Calculated properties

uncharged aqueous species [RuO2(C3H3O4)(OH)(H2O)], trigonal bipyramidal, triplet, ligand bound by 1 carboxyl O, protonated at carboxyl O; ligand, in any protonation state: malonate
functional: B3LYP-D4/C-PCM with no outer waters
bond length from Ru to the ligand's carboxyl O: 1.998 Å
bond length from Ru to oxo: 1.712 Å
bond length from Ru to hydroxide: 1.867 Å
bond length from Ru to water: 2.125 Å